Compound	Symmetry	Case	Method	Remark	Result
amorphous In-Ga-Zn-O (In:Ga:Zn = 1:2:1)	-	O atom (bonded to 1 In, 2 Ga and 1 Zn; 3.29 Å from the defect) at an O vacancy holding one H (charge +1; as H on metal; the missing O was bonded to 2 In, 1 Ga and 1 Zn; nearest metals Zn at 2.0 Å, In at 2.2 Å, In at 2.3 Å, Ga at 2.5 Å and In at 3.3 Å)	DFT-r2SCAN	not checked against measurements; a learned potential made the glass; without the cell's charged background, about 0.2 eV higher per unit of positive charge; with the core hole its sign may differ	initial-state chemical shift of the O 1s binding energy from its mean in the defect-free film 0.08 eV; initial-state O 1s core-level binding energy shift relative to the same atom in the defect-free structure -0.01 eV
c-[C(CHO)CHCHCHCH]* + O* → c-[C(CO)CHCHCHCH]* + OH* on Rh(100)	-	-	harmonic transition-state theory on optB88-vdW//rev-vdW-DF2	the same calculation in rev-vdW-DF2 missed its lab check on barriers	log10(kf/s⁻¹) at 200 °C, per site at unit coverages 3.6; log10(kf/s⁻¹) at 300 °C, per site at unit coverages 5.1; log10(kf/s⁻¹) at 400 °C, per site at unit coverages 6.2; 300 °C reverse rate constant per site at unit coverages, log10(k/s⁻¹) 5.1
amorphous In-Zn-O with In:Zn = 1:2	-	O atom (bonded to 4 Zn at 1.94 to 2.04 Å), no defects, quench #7	LAK on r²SCAN geometries	such values missed their lab check; a learned potential made the glass; the sign means little, as η is near 1	NQCC C_Q for ¹⁷O 1.25 MHz
cubic Y2O3	-	substitutional Zr impurity at the Y site next to a substitutional Ca impurity at the Y site (ZrY–CaY), charge +1, spin 1/2, on the Y site with 6 O at a mean 2.28 Å and the Y site with 6 O at a mean 2.28 Å, about C1 symmetry, nucleus: O with 3 Y at 2.30 to 2.54 Å and 1 Ca at 2.50 Å, with the most spin	PBEsol on HSE06 geometries	-	isotropic hyperfine interaction with the oxygen-17 nucleus -15.8 MHz; axial component of the ¹⁷O hyperfine tensor, (A∥ − A_iso)/2 -69.0 MHz; CQ(¹⁷O) -8.40 MHz; N↑ − N↓ in the atom's Voronoi cell 0.482 electrons
oxidation of the Si-Si bond in the SiH3-SiH3 cluster (a model for silicon) by H2O2 in aqueous medium	-	reactants plus 2 explicit H2O, etchant conc. 1 M, multistep oxidative route	ωB97M-V/SMD//B3LYP-D4	this method missed its lab check; the change with temperature is unreliable	Gibbs energy of activation at 80 °C taken as the largest increase from the reactants or any preceding minimum 126.2 kJ/mol; log10 of the reaction rate per bond in 1/s from the Eyring equation at 80 °C with 1 M etchant -5.8
amorphous Ga-Zn oxide (Ga:Zn = 1:2)	-	O atom (bonded to 1 Ga and 3 Zn; 3.18 Å from the defect) at an O vacancy with one H 3.9 Å away (charge -1; as H on metal; the missing O was bonded to 4 Zn; the metals nearest to the vacant site are Zn at 1.6 Å, Zn at 1.8 Å, Zn at 1.9 Å, Zn at 2.1 Å and Zn at 2.9 Å)	DFT-r2SCAN	such values missed their lab check; a learned potential made the glass; it may ionize in a larger cell; metals trap two of the electrons, and in HSE06 such forms are almost never as stable as charge +1; the sign means little, as η is near 1	NQCC C_Q for ¹⁷O 3.18 MHz; η (EFG) 0.92
amorphous In-Ga-Zn-O (In:Ga:Zn = 2:3:1)	-	Zn atom (neighbours O at 1.91, 1.95, 2.10, 2.11 and 2.45 Å; nearest metal Ga at 2.93 Å; 3.05 Å from the defect) at interstitial H (charge +1; as a hydroxyl; nearest metals Ga at 2.5 Å, In at 2.7 Å, In at 2.9 Å, Zn at 3.1 Å and Ga at 3.1 Å)	HSE06 on r²SCAN geometries	such values missed their lab check; a learned potential made the glass	⁶⁷Zn C_Q -25.9 MHz; η (EFG) 0.64
β-Si3N4(0001) with surface group densities of 6.0 nm⁻² for NH2 and 6.0 nm⁻² for NH	-	etch step (*N)2SnF2 + HF(g) → (*N)SnF3···*NH (HF adding across the Sn-N back bond; once the site has reacted with 1 HF; Sn in place of the reacting Si atom; the site also has a dative bond to *NH2), simulation cell of 1.50 nm²	rev-vdW-DF2//r²SCAN+rVV10	r2SCAN+rVV10 missed its lab check on barriers	activation energy from the adsorbed state 0.47 eV; ETS (relative to separated reactants) -0.34 eV; energy barrier for the reverse reaction 0.39 eV
α-Al2O3	R-3c	Ta on Al's site, net spin 1 μB at charge -3 and 0 μB at charge -4, in a metastable form at charge -3	DD-r²SCAN	one charge is never the lowest (negative U); an unsure charge correction	(-3/-4) level relative to the valence band maximum 8.20 eV; (-3/-4) level's depth below the conduction band minimum 1.95 eV
phosphosilicate glass with one P to eight Si (modelled as Si32P4O74)	-	reaction Si-O + CH3OH → Si-OCH3 + H-O of one molecule with one Si-O bond, at one 1.63 Å bond picked for a low transition state, with the attacked Si bonded to 4 O, and the leaving O to 1 P and 1 Si at an angle of 155° to the bond	PBE0-D3(BJ) on r²SCAN+rVV10 geometries	the glass is a bond-switching model	calculated Γ-point band gap of the cell before the molecule is introduced 7.85 eV; calculated reactant-state energy gap of the cell at the Gamma point (molecule alongside) 7.87 eV; calculated HOMO–LUMO gap of the transition-state cell at Γ 7.25 eV; calculated Γ-point band gap of the product supercell 7.89 eV
α-cristobalite SiO2(101) with 4.9 single silanols per nm²	-	N atom (in C2H6NSb; bonded to 2 C and Sb) of the adsorbed product of the step O-Sb(NMe2)2* + H → O-Sb(NMe2)* + HNMe2 (earlier: Sb(NMe2)3 binds at O-H and loses NMe2 as HNMe2), coverage 0.61 per nm²	PBEsol ΔSCF on r²SCAN+rVV10 geometries	its lab check passed, but had no case like this; the product may have lower forms; less sure, as electrons probably drifted into a level that the hole pulls down	binding energy Eb of the nitrogen 1s level with respect to the vacuum level of the surface without adsorbates (calibrated to one measured line) 403.89 eV
SiH3 adsorbed on a silicon-terminated NiSi2(111) slab precovered with 9.5 chlorine atoms per nm²	-	in-plane cell area 1.15 nm²	rev-vdW-DF2	the surface itself rearranges; the layer rearranges into a higher form than its reference, and a lower one may exist	shortest bond from adsorbate Si to surface Si 2.40 Å; maximum Si–H bond distance in the adsorbate 1.49 Å
wurtzite Al0.75Sc0.25N with Hf on 4.17% of the cation sites and C on 4.17% of the anion sites	-	stress-free, one quasi-random Al34Sc12Hf2C2N46 cell, uniform polarization reversal through the layered hexagonal structure	DFT-PBEsol	the same calculation in r2SCAN+rVV10 missed its lab check; real films switch at far lower fields	intrinsic coercive field for forward switching, from the steepest slope of the energy path 10.6 MV/cm; Ec,int from the path's maximum slope, backward direction 11.4 MV/cm
bimolecular gas-phase exchange SiH2I2 + BBr3 → SiHBrI2 + BHBr2	-	-	PW6B95-D3(BJ)//ωB97X-D3(BJ)	not checked against measurements	enthalpy of reaction at 298 K -23.2 kJ/mol
the reaction Sc(Me-amd)3(g) + 1/3 Si3H8(g) → ScSi(s) + 3 C2H4(g) + 6 HCN(g) + 35/6 H2(g)	-	Me-amd: N,N'-dimethylacetamidinate	ωB97M-V with measured sublimation enthalpies and rev-vdW-DF2's formation energy of the solid	this method missed its lab check	reaction enthalpy ΔH at T = 298 K 12.14 eV
antipolar Pbca polymorph of ZrO2 containing 6.25% tantalum in its cation sublattice and 3.12% nitrogen in its anion sublattice	-	fully relaxed Zr30Ta2O62N2 supercell, one special quasi-random structure	r²SCAN+rVV10	-	cell volume normalized per cation site 33.50 Å^3
a shorted capacitor of wurtzite Al0.67Sc0.33N (0001) between Pt(111) electrodes	-	8 cation planes thick, ordered alloy with zigzag chains of the rarer cation, fcc Pt strained to fit the film, abrupt single-domain model, with Mo in place of the metal of the electrode's first plane at its top interface	PBEsol on r²SCAN+rVV10 geometries	not checked against measurements; an electrode reconstructed	ferroelectric modulation of the two-interface mean electron barrier (P↑ minus P↓) 0.09 eV; energy per unit area for upward polarization relative to downward 2.40 J/m2
amorphous In-Ga oxide (In:Ga = 1:2)	-	O atom (bonded to 2 In and 1 Ga; 3.19 Å from the defect) at an O vacancy (charge 0; the missing O was bonded to 3 In and 1 Ga; nearest metals In at 1.7 Å, Ga at 2.1 Å, In at 2.3 Å, In at 2.4 Å and Ga at 3.0 Å)	DFT-r2SCAN	such values missed their lab check; a learned potential made the glass	NQCC C_Q for ¹⁷O 4.45 MHz; η (EFG) 0.34
HfZrO4	Pc, #7	substitutional Ta impurity at the Hf site (TaHf), polar orthorhombic phase, Hf and Zr in alternate (001) planes, charge -2, spin 1/2, about C1 symmetry, nucleus: Zr with 7 O at 2.04 to 2.25 Å, 3.4 Å from the atom with the most spin	DFT-HSE06	this charge is never the stable one	N↑ − N↓ in the atom's Voronoi cell 0.013 electrons; s contribution to the site's PAW-sphere spin magnetisation 0.003 electrons; d-orbital spin population in the atom's PAW sphere 0.010 electrons
rutile SnO2	P42/mnm	Tc on Sn's site, charge 0, spin 3/2, about D2h symmetry, nucleus: Sn with 6 O at 2.06 to 2.07 Å, 3.71 Å from the atom with the most spin, mean of 4 alike, the lower in isotropic coupling's size of 2 such	DFT-HSE06	the isotropic part lacks core polarization	isotropic component of the tin-119 hyperfine tensor -28.7 MHz; anisotropic ¹¹⁹Sn hyperfine coupling constant b (A∥ = a + 2b) -1.70 MHz
the reaction Ni(CH2CHCH2)2* → Ni(CH2CHCH2)* + CH2CHCH2* on Ni/Si-terminated NiSi(111) precovered with 5.2 I per nm²	-	1.16 nm² cell	optB88-vdW//rev-vdW-DF2	the same calculation in rev-vdW-DF2 missed its lab check on clean surfaces' barriers; the layer rearranges into a higher form than its reference, and a lower one may exist; the saddle has no imaginary mode on a rigid slab; the surface itself rearranges	Ea from the adsorbed reactant 0.20 eV
Ru(hfac)2(CO)2 adsorbed on Ru(0001) precovered with 3.8 CO per nm²	-	1.59 nm² cell, hfac: hexafluoroacetylacetonate	rev-vdW-DF2	-	shortest bond from adsorbate Ru to surface Ru 2.97 Å; shortest C–Ru bond length between adsorbate and surface 2.05 Å; shortest O–Ru bond length between adsorbate and surface 2.13 Å; maximum Ru–C bond distance in the adsorbate 2.16 Å; maximum C–O bond distance in the adsorbate 1.41 Å; maximum Ru–O bond distance in the adsorbate 2.23 Å
LaCl3 (10-10)	-	reaction La* + 3 Cl* + HCOOH(g) → La vacancy + LaCl2(HCOO)(g) + HCl(g) at a top La atom (originally bonded to 8 Cl), surface area of 1.96 nm² per cell	ωB97M-V//r²SCAN+rVV10	r2SCAN+rVV10 missed its lab check on which materials etch	overall reaction energy per atom removed 5.16 eV
Mo	Im-3m, #229	ordered alloy with selenium at a site fraction x = 1/16 on the molybdenum sublattice, neutral Mo15Se supercell, space group Pm-3m, uniaxial tension along [100], transverse stresses relaxed	RPBE	not checked against measurements; earlier instabilities weren't tested	theoretical tensile strength, taken at the first true-stress peak 22.0 GPa; engineering strain at the peak of the tensile stress–strain curve 12.5 %; relative change in theoretical tensile strength σth vs. the pure host -19.9 %